Simulation summary

[rev-vdW-DF2] alpha-cristobalite SiO₂ (101) surface carrying 4.9 × 10¹⁴ single silanols/cm², band of the bend of OH bonded to Hf (mixed with the torsion of OH bonded to Si; the higher in wavenumber of 2 such; one mode per cell) at the reacting site after the step O-Hf(C5H5)(OH)2* + H2O → O-Hf(OH)3* + CpH (earlier: HfCp(NMe2)3 binds at O-H and loses NMe2 as HNMe2, then H2O replaces the grafted group's NMe2 with OH, releasing HNMe2 (twice)), cell area 1.6 nm² (remark: such values missed their lab check in r2SCAN+rVV10; the product may have lower forms; less sure, as it couples to atoms that were held): harmonic wavenumber = 637 cm-1